Calculated properties

Q: What does strained cells' stresses (r²SCAN+rVV10) give for Ni₃K₂Se₄ (Fddd, orthorhombic)?
A: The longitudinal modulus, as AMSET was given it is 49 GPa.

Task: estimate the strained cells' stresses (r²SCAN) result for InZn₂PN₄ (Pmn2₁, orthorhombic).
Answer: longitudinal modulus, as AMSET was given it 299 GPa

Task: estimate the strained cells' stresses (r²SCAN) result for Mg₃K₂SiP₄ (Ibam, orthorhombic) (temperature: 900, bands: hse06, carriers: holes, doping: 19).
Answer: longitudinal modulus, as AMSET was given it 46 GPa

Task: estimate the strained cells' stresses (r²SCAN+rVV10) result for Ga₄GeSb₂Te (I-42m, tetragonal).
Answer: longitudinal modulus, as AMSET was given it 101 GPa

Task: estimate the strained cells' stresses (r²SCAN) result for Zn₈TeSe₇ (F-43m, cubic).
Answer: longitudinal modulus, as AMSET was given it 101 GPa

Q: What does strained cells' stresses (r²SCAN) give for Cu2GaAlTe4 (I-4) (temperature: 900, bands: hse06, carriers: electrons, doping: 19)?
A: The longitudinal modulus, as AMSET was given it is 92 GPa.

Task: estimate the strained cells' stresses (r²SCAN) result for In₄HgP₄S (R3m, rhombohedral).
Answer: longitudinal modulus, as AMSET was given it 107 GPa

Task: estimate the strained cells' stresses (r²SCAN+rVV10) result for cubic Sn₂K₂O₃.
Answer: longitudinal modulus, as AMSET was given it 57 GPa

Q: What does strained cells' stresses (r²SCAN+rVV10) give for TaCuRb₂Te₄ (Fddd, orthorhombic) (temperature: 600, bands: hse06, carriers: electrons, doping: 19)?
A: The longitudinal modulus, as AMSET was given it is 27 GPa.

Task: estimate the strained cells' stresses (r²SCAN) result for Rb₂TeS (Pnma, orthorhombic).
Answer: longitudinal modulus, as AMSET was given it 28 GPa

Task: estimate the strained cells' stresses (r²SCAN) result for SnCa₃Se₄ (P4/mmm, tetragonal).
Answer: longitudinal modulus, as AMSET was given it 96 GPa

Q: What does strained cells' stresses (r²SCAN+rVV10) give for ZnLaPO (P4/nmm, tetragonal)?
A: The longitudinal modulus, as AMSET was given it is 147 GPa.

Q: What does strained cells' stresses (r²SCAN+rVV10) give for Be₄CdTe₅ (I-4, tetragonal) (temperature: 900, bands: hse06, carriers: electrons, doping: 19)?
A: The longitudinal modulus, as AMSET was given it is 101 GPa.

Q: What does strained cells' stresses (r²SCAN) give for Cu2CdSiS4 (Pmn21) (temperature: 300, bands: hse06, carriers: holes, doping: 19)?
A: The longitudinal modulus, as AMSET was given it is 121 GPa.

Q: What does strained cells' stresses (r²SCAN+rVV10) give for Zn₂TeSe (R3m, rhombohedral)?
A: The longitudinal modulus, as AMSET was given it is 94 GPa.

Q: What does strained cells' stresses (r²SCAN+rVV10) give for BeNaSb (P6₃/mmc, hexagonal) (temperature: 900, bands: hse06, carriers: electrons, doping: 19)?
A: The longitudinal modulus, as AMSET was given it is 76 GPa.

Task: estimate the strained cells' stresses (r²SCAN+rVV10) result for In₂Ag₂Te₃Se (C2, monoclinic).
Answer: longitudinal modulus, as AMSET was given it 64 GPa

Task: estimate the strained cells' stresses (r²SCAN) result for SrV2O6 (Pnma).
Answer: longitudinal modulus, as AMSET was given it 145 GPa

Q: What does strained cells' stresses (r²SCAN+rVV10) give for Cd2TeS (P3m1)?
A: The longitudinal modulus, as AMSET was given it is 68 GPa.

Q: What does strained cells' stresses (r²SCAN) give for rock-salt PbS?
A: The longitudinal modulus, as AMSET was given it is 101 GPa.

Q: What does strained cells' stresses (r²SCAN+rVV10) give for cubic antiperovskite Mg₃AsN?
A: The longitudinal modulus, as AMSET was given it is 206 GPa.

Task: estimate the strained cells' stresses (r²SCAN+rVV10) result for BiGeTe₃ (R-3, rhombohedral) (temperature: 600, bands: hse06, carriers: electrons, doping: 19).
Answer: longitudinal modulus, as AMSET was given it 43 GPa

Q: What does strained cells' stresses (r²SCAN) give for Al₂GeTe (I-42d, tetragonal)?
A: The longitudinal modulus, as AMSET was given it is 99 GPa.

Q: What does strained cells' stresses (r²SCAN) give for SnBeAg₂S₄ (I-42m, tetragonal)?
A: The longitudinal modulus, as AMSET was given it is 96 GPa.

Q: What does strained cells' stresses (r²SCAN) give for SnMg₂SiP₄ (I-4, tetragonal)?
A: The longitudinal modulus, as AMSET was given it is 116 GPa.

Task: estimate the strained cells' stresses (r²SCAN) result for SrSn2O3 (Pnma).
Answer: longitudinal modulus, as AMSET was given it 71 GPa

Q: What does strained cells' stresses (r²SCAN+rVV10) give for Mo₂Te₃Se (P3m1, trigonal)?
A: The longitudinal modulus, as AMSET was given it is 84 GPa.

Q: What does strained cells' stresses (r²SCAN) give for AlZnSbTe (R3m, rhombohedral)?
A: The longitudinal modulus, as AMSET was given it is 90 GPa.

Task: estimate the strained cells' stresses (r²SCAN+rVV10) result for niningerite (MgS) (temperature: 300, bands: hse06, carriers: holes, doping: 19).
Answer: longitudinal modulus, as AMSET was given it 162 GPa

Task: estimate the strained cells' stresses (r²SCAN+rVV10) result for hexagonal LiI.
Answer: longitudinal modulus, as AMSET was given it 24 GPa

Task: estimate the strained cells' stresses (r²SCAN+rVV10) result for perovskite ZrCaS₃ (Pnma, orthorhombic).
Answer: longitudinal modulus, as AMSET was given it 132 GPa

Q: What does strained cells' stresses (r²SCAN+rVV10) give for Cu₂SiTe₃ (Cc, monoclinic) (temperature: 600, bands: hse06, carriers: holes, doping: 19)?
A: The longitudinal modulus, as AMSET was given it is 100 GPa.